First-principles data

[hybrid DFT (HSE06)] near-interface Si vacancy in SiO₂/Si(110), Δz = 4.7 Å into Si from interface 1, site with coordination 4 (all Si) (remark: one site in one model; one charge is only metastable; a nearby site is lower; a lower state of another sort isn't counted; this method missed its lab check): energy level above the valence band of silicon for a vertical change of charge state from +1 to 0 = 0.27 eV, Franck-Condon relaxation energy in charge state 0 after the vertical transition from +1 = 0.44 eV, mass-weighted distortion ΔQ (+1/0) = 9.8 amu^½ Å
[hybrid DFT (HSE06)] H_i near the interfaces of HfO₂ with a SiO₂ interlayer on Si(110), 2.7 Å into the amorphous SiO2 from interface 4, the lower (110) face of Si against SiO2, bonded to 1 O at charge +1, bonded to 1 H at charge -1 (remark: one site in one model; a metastable level; the defect moves or rebonds away from this site; this method missed its lab check): energy level above the valence band of silicon for a vertical change of charge state from 0 to -1 = 1.17 eV, Franck-Condon relaxation energy in charge state -1 after the vertical transition from 0 = 0.34 eV, energy level above the valence band of silicon for a vertical change of charge state from -1 to 0 = 0.45 eV, Franck-Condon relaxation energy in charge state 0 after the vertical transition from -1 = 0.38 eV, mass-weighted distortion ΔQ (0/-1) = 3.2 amu^½ Å
[hybrid DFT (HSE06)] V_N near the Si₄O₅N₂/Si(001) interface, 3.7 Å from interface 2 in a-Si₄O₅N₂, coordinated by 3 Si (remark: one site in one model; a metastable level; this method missed its lab check; includes rebonding): energy level above the valence band of silicon for a vertical change of charge state from -1 to 0 = -0.09 eV, Franck-Condon relaxation energy in charge state 0 after the vertical transition from -1 = 0.92 eV, mass-weighted distortion ΔQ (0/-1) = 2.2 amu^½ Å